Calculated properties

formula  space group  case  theory  remark  result
PtCaAs$_2$O$_8$  C2/m, no. 12  +2% biaxial strain parallel to (001)  r²SCAN  doubtful: two programs disagree under PBEsol  shortest center-to-vertex distance in the O coordination polyhedron 1.643 Å
V2O5  P-1  +2% uniaxial strain along [100], other dimensions held  rVV10  doubtful  shortest center-to-vertex distance in the O coordination polyhedron 1.599 Å
Ca2InSbO6  C2/m  -  r²SCAN  -  shortest center-to-vertex distance in the O coordination polyhedron 1.978 Å; first-shell O bond distance (max.) 2.426 Å
Ag2CO3  P21/m  -  r²SCAN  -  shortest center-to-vertex distance in the O coordination polyhedron 1.288 Å; first-shell O bond distance (max.) 1.302 Å